Calculated properties

Compound  Symmetry  System  Theory  Theoretical band gap [eV]  expt.
tetragonal ordered In0.5Al0.5N  I41/amd, no. 141  external pressure of 9 GPa  SCAN  2.2  In0.5Al0.5N (alloy, wurtzite, P63mc): optical gap = 2.56 eV (film, sputtered on sapphire, degenerate n-type 10^20-10^21 cm-3, Burstein-Moss shifted)
orthorhombic YSc2N3  Immm, no. 71  -  HSE  1.0  -
Hf2TiVO8  Cm  +2% biaxial strain in the (100) plane  GGA-PBE  0.2  -
monoclinic GeSi2  C2/c, no. 15  -  GGA-PBEsol  0.3  -
trigonal Se  P3121, no. 152  biaxially strained by +4.5% in the (0001) plane, cell otherwise fixed  HSE06@PBE  1.3  unstrained Se (P3121): band gap = 1.86 eV
rhombohedral GaSbSTe2  R3m, no. 160  -  PBE+D3(BJ)  0.0  -
monoclinic Mg4CdZnO6  P2/m, no. 10  -  HSE06@PBE  4.3  -
AlTaO4  P-4m2  -  PW91  3.0  -
monoclinic ZrHf2SiO8  Pm, no. 6  -  rSCAN  3.2  -
trigonal InGaAl4N6  P3m1, no. 156  ε_biax = +0.75% in the (0001) plane  GLLB-SC  2.7  -
monoclinic ZnAl  Cm, no. 8  ε_biax = +0.5% in the (001) plane  GGA-PBEsol  0.0  -
CuAgCl2  P-4m2  -  GW (G₀W₀@PBE)  1.3  -